DFT results

- Sc2InAlGaN5 [Cm]: SCAN+rVV10 electron effective mass 0.58 m_e
- MgCdSi2P4 [I-4, tetragonal]: GLLB-SC electron effective mass 0.41 m_e
- Pb2CdSnS4 [R3m]: optB88-vdW electron effective mass 0.18 m_e
- AgCuAl2O4 [P-6m2]: TASK electron effective mass 0.93 m_e
- ZnCN2 [R-3m]: OFR2 electron effective mass 0.68 m_e
- BaAs2Sb [C2/m, monoclinic]: r2SCAN electron effective mass 0.33 m_e
- In5Sb3Te3 [Pmm2, orthorhombic]: r2SCAN (remark: doubtful: the gap is so narrow that the bands may be inverted) electron effective mass 0.06 m_e
- RbTlIn2Cl4 [P2/m, monoclinic]: r2SCAN (remark: doubtful) electron effective mass 0.42 m_e
- CaN6 [P21/m, monoclinic]: SCAN+rVV10 electron effective mass 1.21 m_e
- K2HfTeO6 [Fm-3m]: LDA electron effective mass 0.43 m_e
- Rb2TeO2F4 [I4/m, tetragonal]: r2SCAN electron effective mass 0.88 m_e
- AlVO4 [F-43m, cubic]: r2SCAN+D3(BJ)-ATM electron effective mass 3.38 m_e
- CsZnInF6 [P312, trigonal]: r2SCAN electron effective mass 0.61 m_e
- Al5As3Se3 [Pmm2, orthorhombic]: MS1 (remark: doubtful) electron effective mass 0.36 m_e
- Ba4Ge3O10 [I4/mmm, tetragonal]: r2SCAN electron effective mass 0.30 m_e
- Al4P2AsSb [R3m, rhombohedral]: LDA (remark: doubtful: the gap is so narrow that the bands may be inverted) electron effective mass 0.33 m_e
- BaPbWO6 [P312, trigonal]: MS1 electron effective mass 0.47 m_e
- Ag4HfTe3S [Cm, monoclinic]: LDA electron effective mass 0.27 m_e
- GaAl3P3Sb [P3m1]: TASK electron effective mass 0.20 m_e
- LuInS2 [R3m]: N12 electron effective mass 0.39 m_e
- Na2BiOF5 [I4mm, tetragonal]: PBEsol electron effective mass 0.84 m_e
- Ga3Al2P3As2 [R3m, rhombohedral]: r2SCAN+rVV10 electron effective mass 0.35 m_e
- GaVO4 [C2/m, monoclinic]: WC (remark: doubtful) electron effective mass 1.79 m_e
- BaMgSnSe4 [P4/nbm, tetragonal]: r2SCAN electron effective mass 0.34 m_e